Relaxed structures from a DFT study of interstitial O near the interface of SiO2 on the polar faces of 4H-SiC

They can include metastable forms and reference structures, such as a clean host or a free molecule. Learned potentials proposed many of the starting structures, and made any amorphous part.

A periodic cell (C182H16O127Si240), relaxed in HSE06:
565
Lattice="10.6704 11.089 0 -11.524 11.089 0 -0.8096 0.6209 25.9901" pbc="T T T"
C 4.059 4.633 0.515
C 3.63 15.722 0.514
C 3.166 7.624 0.639
C 2.739 18.713 0.638
C 0.969 5.3 0.734
C -4.944 6.862 0.714
C 6.153 6.863 0.715
C -2.826 9.032 0.714
C 8.271 9.032 0.713
C -3.561 12.136 0.746
C 7.536 12.136 0.744
C -6.589 12.722 0.66
C 4.507 12.722 0.659
C 0.542 16.389 0.736
C 1.887 2.381 0.774
C -1.083 3.052 0.803
C -1.914 6.068 0.816
C 0.181 8.29 0.817
C -5.793 9.817 0.793
C 5.304 9.817 0.794
C -8.78 10.561 0.774
C 2.317 10.561 0.774
C -0.674 11.203 0.782
C 10.424 11.203 0.781
C 1.459 13.47 0.776
C -1.511 14.142 0.806
C -4.493 14.98 0.793
C 6.604 14.979 0.79
C -2.341 17.157 0.818
C -0.246 19.379 0.818
Si 2.751 5.851 1.182
Si -7.896 13.986 1.245
Si 3.199 13.986 1.244
Si 2.323 16.94 1.182
Si -6.223 8.086 1.341
Si 4.874 8.086 1.344
Si -4.064 10.327 1.284
Si 7.032 10.327 1.283
Si -5.789 16.218 1.305
Si 5.307 16.218 1.303
Si 0.607 3.579 1.398
Si -2.361 4.32 1.4
Si -0.227 6.585 1.447
Si -3.245 7.322 1.357
Si 1.893 8.819 1.355
Si -1.118 9.5 1.389
Si -7.063 11.043 1.373
Si 4.033 11.043 1.373
Si -10.065 11.751 1.393
Si 1.031 11.751 1.395
Si -4.928 13.265 1.365
Si 6.169 13.265 1.362
Si 0.179 14.669 1.4
Si -2.788 15.409 1.404
Si -0.654 17.674 1.449
Si -3.672 18.411 1.359
Si 1.467 19.907 1.355
Si -1.544 20.589 1.388
Si -1.892 12.455 1.513
Si 9.205 12.454 1.51
C 2.751 5.843 3.133
C 2.322 16.931 3.133
C -3.223 7.319 3.239
C -6.221 8.072 3.223
C 4.877 8.072 3.226
C 1.904 8.805 3.241
C -4.064 10.313 3.201
C 7.033 10.313 3.2
C 4.034 11.036 3.25
C -4.93 13.241 3.248
C 6.166 13.24 3.245
C -7.903 13.987 3.171
C 3.192 13.987 3.171
C -5.797 16.201 3.205
C 5.299 16.2 3.202
C -3.649 18.408 3.242
C 1.478 19.894 3.241
C 0.619 3.609 3.273
C -2.363 4.357 3.271
C -0.222 6.571 3.298
C -1.099 9.521 3.269
C -7.062 11.036 3.25
C -10.056 11.757 3.27
C 1.041 11.757 3.272
C -1.923 12.478 3.345
C 9.175 12.477 3.342
C 0.191 14.698 3.276
C -2.789 15.447 3.275
C -0.65 17.66 3.3
C -1.526 20.61 3.268
Si 2.341 4.126 3.827
Si 4.448 6.341 3.831
Si -4.507 8.572 3.839
Si 6.591 8.571 3.842
Si 4.881 14.476 3.848
Si 1.913 15.214 3.829
Si 4.019 17.43 3.828
Si 0.21 1.896 3.927
Si -0.653 4.844 3.897
Si -3.662 5.595 3.858
Si 1.497 7.072 3.857
Si -1.517 7.804 3.893
Si -7.491 9.307 3.87
Si 3.606 9.307 3.871
Si 0.618 10.026 3.887
Si -2.372 10.751 3.907
Si 8.724 10.751 3.904
Si -5.354 11.519 3.869
Si 5.743 11.518 3.867
Si -8.339 12.269 3.862
Si 2.757 12.268 3.863
Si -0.217 12.985 3.931
Si -3.227 13.723 3.9
Si 7.87 13.723 3.895
Si -6.215 14.477 3.851
Si -1.08 15.933 3.902
Si -4.088 16.684 3.863
Si 1.069 18.16 3.858
Si -1.944 18.893 3.895
Si 0.191 21.115 3.885
C 2.344 4.126 5.736
C -3.657 5.596 5.747
C 4.455 6.343 5.734
C -4.508 8.566 5.736
C 6.591 8.565 5.741
C -6.211 14.471 5.75
C 4.884 14.47 5.747
C 1.914 15.214 5.74
C 4.025 17.432 5.729
C 0.2 1.898 5.798
C -0.655 4.849 5.773
C 1.494 7.073 5.75
C -1.514 7.807 5.772
C -7.49 9.305 5.761
C 3.607 9.304 5.763
C 0.621 10.029 5.779
C -2.374 10.756 5.786
C 8.722 10.756 5.781
C -5.354 11.508 5.76
C 5.742 11.506 5.756
C -8.34 12.264 5.762
C 2.757 12.262 5.763
C -0.227 12.986 5.802
C -3.228 13.722 5.779
C 7.868 13.722 5.773
C -1.083 15.938 5.779
C -4.082 16.685 5.753
C 1.064 18.162 5.753
C -1.94 18.897 5.776
C 0.195 21.12 5.776
Si 0.641 3.629 6.381
Si -2.371 4.361 6.373
Si 2.764 5.844 6.385
Si -0.216 6.578 6.371
Si -3.234 7.327 6.361
Si -6.213 8.067 6.37
Si 4.885 8.067 6.373
Si 1.908 8.798 6.391
Si -1.087 9.53 6.399
Si -4.083 10.277 6.396
Si 7.014 10.278 6.396
Si -7.061 11.027 6.39
Si 4.037 11.027 6.392
Si -10.042 11.759 6.403
Si 1.056 11.757 6.406
Si -1.945 12.486 6.393
Si 9.151 12.485 6.385
Si -4.939 13.229 6.385
Si 6.157 13.227 6.378
Si -7.911 13.983 6.389
Si 3.185 13.982 6.39
Si 0.211 14.717 6.388
Si -2.797 15.45 6.381
Si -5.793 16.199 6.368
Si 5.301 16.2 6.36
Si 2.335 16.933 6.384
Si -0.646 17.667 6.378
Si -3.658 18.415 6.37
Si 1.481 19.887 6.388
Si -1.514 20.622 6.397
C -2.366 4.359 8.248
C -0.21 6.582 8.244
C -3.236 7.333 8.235
C 5.298 16.202 8.241
C -3.658 18.42 8.247
C 0.646 3.63 8.257
C 2.762 5.842 8.282
C -6.211 8.064 8.263
C 4.888 8.066 8.266
C -9.189 8.799 8.275
C 1.909 8.798 8.279
C -1.085 9.534 8.28
C -4.084 10.279 8.284
C 7.014 10.283 8.285
C -7.062 11.022 8.284
C 4.035 11.022 8.287
C -10.043 11.763 8.29
C 1.054 11.761 8.293
C -1.946 12.484 8.266
C 9.15 12.483 8.255
C -4.942 13.22 8.268
C 6.153 13.217 8.259
C -7.909 13.978 8.286
C 3.185 13.975 8.287
C 0.213 14.717 8.267
C -2.793 15.446 8.257
C -5.793 16.2 8.252
C 2.332 16.931 8.279
C -0.643 17.671 8.255
C -1.512 20.629 8.277
Si -1.056 3.108 8.846
Si -1.933 6.116 8.821
Si 6.564 14.948 8.833
Si -2.364 17.193 8.844
Si 1.055 5.347 8.91
Si -4.933 6.832 8.885
Si -7.909 7.566 8.913
Si 3.191 7.567 8.916
Si 0.2 8.3 8.898
Si -2.8 9.045 8.899
Si -5.79 9.784 8.918
Si 5.309 9.786 8.921
Si -8.765 10.525 8.911
Si 2.333 10.524 8.915
Si -11.76 11.271 8.902
Si -0.661 11.263 8.902
Si -3.651 12.004 8.913
Si 7.448 12.01 8.913
Si -6.643 12.741 8.937
Si 4.455 12.742 8.94
Si -9.612 13.493 8.923
Si 1.481 13.492 8.928
Si -1.49 14.202 8.868
Si -4.523 14.95 8.855
Si -7.486 15.699 8.921
Si 3.607 15.698 8.916
Si 0.627 16.435 8.912
Si -5.359 17.922 8.891
Si -0.228 19.395 8.893
Si -3.225 20.14 8.897
C -1.042 3.096 10.704
C -1.933 6.12 10.667
C -1.481 14.186 10.737
C -4.531 14.937 10.713
C 6.556 14.938 10.681
C -2.366 17.19 10.701
C 1.056 5.342 10.816
C -4.932 6.83 10.78
C -7.905 7.568 10.816
C 3.195 7.569 10.819
C 0.198 8.291 10.784
C -2.801 9.041 10.79
C -5.791 9.782 10.819
C 5.311 9.787 10.823
C -8.77 10.526 10.796
C 2.329 10.525 10.801
C -11.763 11.283 10.791
C -0.662 11.264 10.787
C -3.648 12.003 10.816
C 7.452 12.017 10.821
C -9.612 13.503 10.826
C 1.477 13.502 10.834
C -7.478 15.7 10.828
C 3.611 15.698 10.82
C 0.626 16.432 10.816
C -5.356 17.923 10.783
C -0.232 19.395 10.775
C -3.224 20.144 10.784
C -6.649 12.736 10.86
C 4.452 12.741 10.867
Si -2.364 4.355 11.086
Si -2.796 15.432 11.192
Si -1.509 1.431 11.448
Si -5.326 5.093 11.384
Si -0.255 6.559 11.392
Si -3.215 7.296 11.381
Si -9.2 8.803 11.409
Si 1.898 8.799 11.415
Si -1.081 9.534 11.386
Si -4.08 10.273 11.432
Si 7.021 10.286 11.433
Si -10.05 11.769 11.401
Si 1.045 11.764 11.404
Si -1.932 12.492 11.435
Si -4.927 13.239 11.439
Si 6.178 13.256 11.447
Si -5.746 16.189 11.399
Si 2.338 16.932 11.448
Si -0.678 17.664 11.376
Si -3.64 18.402 11.374
Si -1.508 20.642 11.382
Si 0.606 3.623 11.453
Si 2.767 5.845 11.452
Si -6.198 8.059 11.458
Si 4.902 8.063 11.462
Si -7.078 10.995 11.474
Si 4.022 11 11.479
Si -7.92 13.992 11.499
Si 3.173 13.991 11.499
Si 0.173 14.716 11.466
C -2.357 4.337 12.809
C -2.797 15.394 12.947
C -1.503 20.667 13.249
C -5.28 5.081 13.263
C -0.283 6.525 13.291
C -3.196 7.262 13.274
C -9.217 8.803 13.283
C 1.878 8.797 13.287
C -1.076 9.538 13.253
C -4.082 10.265 13.318
C 7.019 10.292 13.32
C -10.044 11.774 13.256
C 1.044 11.77 13.258
C -5.695 16.186 13.281
C -0.698 17.661 13.255
C -3.615 18.396 13.25
C -1.513 1.458 13.423
C 0.567 3.626 13.403
C 2.784 5.862 13.354
C -6.181 8.052 13.398
C 4.92 8.06 13.402
C -7.084 10.972 13.396
C 4.017 10.983 13.401
C -1.936 12.489 13.385
C -4.916 13.233 13.36
C 6.193 13.271 13.378
C 0.13 14.73 13.425
C 2.357 16.947 13.351
C -7.931 14.015 13.459
C 3.154 14.011 13.459
Si -0.902 4.789 13.837
Si -3.459 5.433 13.784
Si -1.501 7.802 13.838
Si -3.181 13.828 13.832
Si -3.884 16.611 13.825
Si -1.92 18.93 13.819
Si -2.742 2.883 13.867
Si -6.544 6.297 13.915
Si 4.551 6.303 13.923
Si 1.42 7.072 13.89
Si 6.664 8.542 13.946
Si 0.615 10.044 13.876
Si -10.475 10.055 13.873
Si -2.366 10.742 13.908
Si 8.729 10.784 13.921
Si -1.286 15.97 13.862
Si 1.001 18.172 13.877
Si 0.226 1.876 13.985
Si 2.249 4.199 14.037
Si -4.436 8.515 13.95
Si -7.544 9.212 14.028
Si 3.554 9.217 14.03
Si -5.366 11.497 13.958
Si 5.74 11.525 13.961
Si -8.36 12.239 13.955
Si 2.728 12.237 13.959
Si -0.215 12.963 13.986
Si -6.159 14.506 13.957
Si 4.92 14.506 13.957
Si 1.822 15.286 14.042
C -2.376 4.406 15.125
H 1.26 7.143 15.337
O -2.939 14.5 15.35
C -2.67 15.929 15.286
H 0.829 18.226 15.323
O -6.309 6.163 15.543
O -1.562 7.932 15.468
O -10.427 10.216 15.517
O 0.664 10.21 15.519
O -2.363 10.497 15.539
O 8.737 10.512 15.55
O -1.979 19.038 15.45
O 0.425 1.658 15.645
O 4.781 6.164 15.55
O -4.109 8.55 15.58
O 6.996 8.561 15.575
O -7.773 8.931 15.646
O 3.321 8.936 15.646
O -5.469 11.526 15.573
O 5.635 11.538 15.578
O -8.575 12.119 15.583
O 2.513 12.116 15.587
O -0.012 12.739 15.639
O -5.998 14.724 15.584
O 5.077 14.721 15.587
O 1.983 4.488 15.651
O 1.57 15.57 15.656
Si -2.615 8.992 16.115
Si -3.033 20.089 16.11
H -2.393 4.446 16.21
Si -9.997 11.634 16.21
Si 1.087 11.631 16.212
H -2.594 16.309 16.298
Si -6.341 16.004 16.512
Si 4.751 16.007 16.514
H -1.186 12.882 17.042
H -0.707 1.765 17.079
Si 2.396 5.133 17.088
O 2.44 6.747 17.087
Si -8.036 8.239 17.106
Si 3.069 8.245 17.108
Si -5.346 11.818 17.145
Si 5.784 11.844 17.142
Si 1.964 16.226 17.092
O 1.987 17.84 17.076
O 7.013 12.869 17.326
O -4.136 12.839 17.376
O -7.651 15.648 17.388
O 3.446 15.673 17.404
O -4.832 5.278 17.647
O -2.359 8.94 17.682
O -6.691 12.523 17.73
O 4.449 12.554 17.738
O -5.269 16.378 17.653
O -2.772 20.018 17.676
O -6.588 8.158 17.803
O 4.524 8.194 17.793
O -5.079 10.379 17.849
O -9.881 11.493 17.81
O 1.211 11.49 17.811
O -1.089 1.547 17.938
O 6.057 10.411 17.858
O -1.538 12.643 17.908
O -9.028 9.099 18.053
O 2.07 9.096 18.055
O 1.507 4.588 18.323
O 1.072 15.68 18.324
Si -2.942 13.249 18.372
Si 8.174 13.249 18.382
O -2.386 3.781 18.508
O -2.836 14.869 18.512
Si -5.546 9.048 18.641
Si 5.567 9.076 18.637
O -2.157 6.481 18.711
O -2.595 17.562 18.712
Si -2.72 7.987 18.93
Si -9.625 10.322 18.93
Si 1.468 10.319 18.929
Si -3.143 19.073 18.929
O -4.331 8.062 19.038
O -4.752 19.17 19.037
Si -6.989 13.293 19.127
Si 4.113 13.309 19.136
Si -5.23 5.039 19.241
Si -5.667 16.115 19.242
O -8.546 13.689 19.283
O 2.553 13.698 19.27
O -6.053 14.559 19.386
O 5.043 14.576 19.406
Si -2.411 5.074 19.485
Si -2.854 16.153 19.49
Si 1.878 3.712 19.649
Si 1.448 14.802 19.647
H -6.278 5.937 19.715
O 0.063 10.017 19.654
H -6.723 17.003 19.719
O -0.362 21.112 19.653
O -3.331 12.552 19.784
O 7.746 12.551 19.778
O -6.249 9.536 19.996
O 4.857 9.562 19.988
O -3.888 5.226 20.127
O 2.504 10.66 20.149
O -4.33 16.314 20.134
O 0.519 3.014 20.184
O -8.59 10.659 20.15
O 0.092 14.103 20.185
O -2.062 8.6 20.256
O -6.562 12.242 20.268
O 4.522 12.257 20.28
O -2.478 19.685 20.251
O -1.324 4.852 20.65
Si -7.042 10.76 20.664
Si 4.05 10.77 20.665
O -1.761 15.936 20.652
Si -1.012 9.687 20.813
Si -1.437 20.777 20.81
O 2.431 4.655 20.875
O 2.003 15.747 20.871
Si -0.52 3.599 21.291
O -1.848 10.974 21.32
O 9.242 10.974 21.308
Si -2.845 12.253 21.282
Si 8.244 12.252 21.278
Si -0.949 14.688 21.292
O -1.557 2.458 21.736
O 1.057 6.694 21.766
O -1.977 13.545 21.75
O 0.629 17.787 21.764
O -0.243 9.005 22.066
O -0.671 20.099 22.067
Si 1.655 5.241 22.177
O -6.58 10.687 22.215
O 4.512 10.688 22.217
O -4.172 12.026 22.206
O 6.92 12.026 22.203
Si 1.227 16.334 22.173
O 0.411 4.215 22.486
O -0.016 15.31 22.484
Si 0.197 7.632 22.765
Si -0.231 18.723 22.764
Si -5.472 11.53 23.062
Si 5.621 11.53 23.063
O -1.12 6.787 23.224
O -1.548 17.879 23.226
O 2.534 5.489 23.513
O 2.108 16.582 23.509
O -6.299 12.658 23.842
O 4.798 12.658 23.844
O 1.148 7.921 24.049
O 0.72 19.012 24.048
O -2.265 4.462 24.13
O -2.692 15.552 24.132
O -7.4 14.789 24.246
O 3.694 14.789 24.244
O -1.34 2.033 24.341
O -6.025 5.997 24.326
O -7.165 8.188 24.288
O -4.423 8.249 24.306
O 3.933 8.188 24.289
O -4.933 10.652 24.295
O 6.165 10.652 24.294
O -1.765 13.124 24.345
O -6.451 17.086 24.328
O -4.85 19.338 24.306
O -8.718 10.119 24.354
O 2.378 10.118 24.354
O -2.388 10.381 24.362
O -11.098 11.252 24.355
O -0.002 11.252 24.356
O -8.895 12.673 24.387
O 2.201 12.672 24.386
O -2.814 21.469 24.361
Si -1.504 5.876 24.494
Si -1.931 16.967 24.495
Si -7.845 16.262 24.619
Si 3.25 16.263 24.616
Si -5.783 7.517 24.838
Si 5.315 7.517 24.839
Si -8.66 8.565 24.779
Si 2.437 8.564 24.78
Si -3.786 9.678 24.849
Si 7.312 9.677 24.849
Si -7.44 13.292 24.764
Si 3.655 13.293 24.764
Si -9.598 11.325 24.923
Si 1.498 11.325 24.923
Si -1.466 11.632 24.911
Si 9.632 11.631 24.909
Si -2.3 3.123 25.071
Si -2.727 14.213 25.074
O -0.097 5.666 25.314
O -0.525 16.756 25.316
O -2.54 6.765 25.374
O -4.076 13.234 25.362
O 7.021 13.233 25.36
O -2.967 17.855 25.377
H 0.996 3.01 25.67
H -0.648 8.867 25.713
H -6.631 10.45 25.691
H 4.464 10.448 25.691
H 0.565 14.099 25.672
H -5.272 15.588 25.689
H 5.825 15.587 25.686
H -1.075 19.953 25.714
